r2SCAN gives tetragonal Cu2TeS (space group P-4m2) a K_0 of 76 GPa.

r2SCAN+U gives Na2ZnU2(C2O4)6·4H2O (space group P-1) a K_0 of 43 GPa.

r2SCAN gives Sc4Co3Zn (space group P4/mmm) a K_0 of 86 GPa.

r2SCAN predicts that monoclinic TiZrHf2N4 (space group P2/m) has a K_0 of 269 GPa.

r2SCAN gives hexagonal Mn5La12C15 (space group P-62m) a K_0 of 97 GPa.

r2SCAN gives cubic Sn2Ni (space group Fm-3m) a K_0 of 94 GPa.

r2SCAN+U predicts that La2CoGeO6 (space group P21/c) has a K_0 of 166 GPa.

r2SCAN gives Y4RhIr2 (space group R-3m) a K_0 of 105 GPa.

r2SCAN+rVV10 gives tetragonal AuRb2O2 (space group I4/mmm) a K_0 of 32 GPa.

r2SCAN+U predicts that MgZn2Mn3O8 (space group P1) has a K_0 of 148 GPa.

r2SCAN predicts that monoclinic Cr2CoSe3S (space group Cm) has a K_0 of 68 GPa.

r2SCAN predicts that Mn4BiSb3 (space group Pmm2) has a K_0 of 52 GPa.

r2SCAN+rVV10 gives hexagonal MoVTe4 (space group P-6m2) a K_0 of 37 GPa.

r2SCAN+rVV10 gives trigonal Nb3TeCl7 (space group P-3m1) a K_0 of 31 GPa.

r2SCAN gives Ta3W2Fe (space group P4/mmm) a K_0 of 237 GPa.

r2SCAN+rVV10 predicts that tetragonal Al2SbAs (space group I-42d) has a K_0 of 66 GPa.

r2SCAN gives rhombohedral Cu3Pt2 (space group R-3m) a K_0 of 207 GPa.

r2SCAN gives tetragonal ZnIrRhNb (space group I-4m2) a K_0 of 244 GPa.

r2SCAN predicts that orthorhombic GaNiLu (space group Pnma) has a K_0 of 110 GPa.

r2SCAN+U predicts that trigonal SnCoNiF6 (space group P312) has a K_0 of 79 GPa.

r2SCAN+rVV10 gives trigonal Mg5Te4S (space group P3m1) a K_0 of 41 GPa.

r2SCAN gives hexagonal Ni4GdB (space group P6/mmm) a K_0 of 171 GPa.

r2SCAN gives tetragonal PtCo2Nb2 (space group P4/mbm) a K_0 of 224 GPa.

r2SCAN predicts that rhombohedral Zn2Au4CuCa (space group R-3m) has a K_0 of 82 GPa.